Crystal & Space group & measured & Functional & Remark & Result \\
\hline
silver indium selenide AgInSe$_{2}$ & I$\bar{4}$2d, #122 & band gap = 1.24 eV (chalcopyrite) & HSE06 & - & calculated band-gap energy with spin-orbit effects included 0.90 eV \\
Cr(110) on Nb2O5(111) (B-type pentoxide structure) & - & - & r2SCAN+rVV10 & - & equilibrium interface separation d$_{eq}$ 1.30 Å \\
NiB contact to Si(100) & - & - & r²SCAN & - & interfacial energy 0.40 J m⁻² \\
Sc$_{5}$Si$_{3}$ contact to InP(100) & - & - & r2SCAN with HSE06 band edges & this method failed its lab check & electron injection barrier 0.22 eV; hole injection barrier 1.12 eV \\